First-principles data

With r2SCAN+rVV10, we obtain for CsCaYI6 (P-31c, trigonal) a volume of 49.2 Å³/atom. With r2SCAN+rVV10, we obtain for NH4N2SO2F5 (P21/m, monoclinic) a volume of 9.8 Å³/atom.